With DFT-r2SCAN, we obtain for SrYAl6 (Pmm2, No. 25) a reflectivity (450 nm) of 64 %, a reflectivity (550 nm) of 65 %, a reflectivity (633 nm) of 65 % and a reflectivity (650 nm) of 64 %.
With r2SCAN shifted to the HSE06 gap, we obtain for NaTlSO4 (P31c, No. 159) a refractive index at 589 nm (E ⊥ c) of 1.68 and a n_c(589 nm) of 1.67.